[PET-OMat-S (machine-learned potential)] stishovite (SiO2), sodium incorporated on the silicon sublattice (Na(Si)), sublattice concentration 1/16: substitution energy = 10.41 eV
[DFT (r2SCAN)] Pt2Te3 (R-3m), Ni substituting for Pt (next to 6 Te), 1 in 16: substitution energy = 0.76 eV
[r2SCAN+D3(BJ)] wolframite-type ScTaO4, niobium incorporated on the scandium sublattice (Nb(Sc)), sublattice concentration 1/4: substitution energy = 4.53 eV
[PET-MAD-S 1.6+D3(BJ) (machine-learned potential)] Sb2Se (P-3m1), lead incorporated on the antimony sublattice (Pb(Sb)) (site 3 of 3), sublattice concentration 1/24: substitution energy = 0.23 eV
[DFT-PBEsol] corundum-type V2O3 (R-3c), phosphorus incorporated on the oxygen sublattice (P(O)), sublattice concentration 1/24 (remark: doubtful: the cell isn't fully relaxed): substitution energy = 6.08 eV
[r2SCAN+D3(BJ)] Bi2Te3-type In2Te3 (R-3m), Ti substituting for In, 1 in 14: substitution energy = -1.10 eV
[hybrid DFT (HSE06)] Pt2Al3 (P-3m1), zirconium incorporated on the platinum sublattice (Zr(Pt)), sublattice concentration 1/18 (remark: doubtful: it includes the strain energy of another functional's geometry): substitution energy = 4.82 eV
[r2SCAN+D3(BJ)] Ba2ZrTiO6 (P4mm), niobium incorporated on the zirconium sublattice (Nb(Zr)), sublattice concentration 1/4: substitution energy = 2.52 eV
[DFT-PBEsol] HfZrNbN3 (P-6m2), tin incorporated on the hafnium sublattice (Sn(Hf)), sublattice concentration 1/8: substitution energy = 5.99 eV
[MACE-MPA-0 (machine-learned potential)] Au4In2SnSb (I4/mmm), Ga substituting for Sn, 1 in 4: substitution energy = 0.08 eV
[r2SCAN+SOC] ordered Si0.5Ge0.25Sn0.25 (Pmm2), arsenic incorporated on the tin sublattice (As(Sn)) (next to 2 Ge and 2 Sn), sublattice concentration 1/8 (remark: doubtful: it includes the strain energy of another functional's geometry): substitution energy = 0.01 eV
[hybrid DFT (HSE06)] Hf2NiAl3 (P63/mmc), Zr substituting for Hf, 1 in 12: substitution energy = -0.18 eV
[DFT (r2SCAN)] Y4AlS3 (Cmmm), P substituting for S (site 2 of 2), 1 in 12: substitution energy = 0.78 eV
[DFT-PBEsol] tetragonal WO3 (P4/ncc), iridium incorporated on the tungsten sublattice (Ir(W)), sublattice concentration 1/8 (remark: doubtful): substitution energy = 7.26 eV
[hybrid DFT (HSE06)] SrIr2Ge2 (I4/mmm), Ag substituting for Ir, 1 in 10: substitution energy = 2.19 eV
[SevenNet-l3i5+D3(BJ) (machine-learned potential)] C6NH6Br3 (P21/m), S substituting for Br (site 1 of 3), 1 in 6: substitution energy = 0.77 eV